r²SCAN+rVV10 predicts that the ordered Sn$_{0.5}$Ge$_{0.5}$S(20$\bar{1}$) surface (No. 11) has a surface energy of 0.3 J/m2.
DFT (r2SCAN) predicts that the Fe$_4$Ni$_3$(01$\bar{1}$) surface (No. 2) has a surface energy of 2.5 J/m2.
DFT (r2SCAN) gives the (201) surface of RbAg2Au3 (Cmmm) a surface energy of 0.7 J/m2.
DFT (r2SCAN) predicts that the Ga$_2$HfMoTa$_8$(150) surface (No. 66) has a surface energy of 2.5 J/m2.
DFT (r2SCAN) predicts that a (10-10)-oriented LuTaP2 surface (#194) (remark: perhaps lowered by a distortion) has a surface energy of 1.6 J/m2.
DFT (r2SCAN) gives the (10-17) surface of SrHfS3 (R-3) a surface energy of 0.5 J/m2.
r²SCAN+rVV10 predicts that the Al2GaKP4Sn (0001) surface (P6_3mc) (remark: may be polar) has a surface energy of 0.7 J/m2.
DFT (r2SCAN) gives the Ga$_4$O$_{12}$Si$_3$(116) surface (No. 122) a surface energy of 1.3 J/m2.
DFT (r2SCAN) gives the LaNaPb$_2$Se$_5$Sn(100) surface (No. 1) a surface energy of 0.3 J/m2.
DFT (r2SCAN) gives the Al$_2$C$_5$Li$_2$N$_{10}$Zn(501) surface (No. 21) a surface energy of 0.9 J/m2.
DFT (r2SCAN) predicts that the AlAs$_3$MgSi(301) surface (No. 20) has a surface energy of 0.8 J/m2.
DFT (r2SCAN) gives the HfSc$_3$Te$_4$(10$\bar{1}$1) surface (No. 164) a surface energy of 0.5 J/m2.
DFT (r2SCAN) gives the CuZn$_2$Zr(110) surface (No. 225) a surface energy of 1.3 J/m2.
r²SCAN+rVV10 gives the Sn(C$_2$H$_6$)(HF)$_2$F$_2$·2H$_2$O(001) surface (No. 1) a surface energy of 0.2 J/m2.
DFT (r2SCAN) predicts that the (01-13) surface of AgScSe2 (P3m1) (remark: perhaps lowered by a distortion) has a surface energy of 0.4 J/m2.
DFT-PBEsol predicts that the (110) surface of tetragonal CrB (I41/amd) (no spin) has a surface energy of 3.3 J/m2.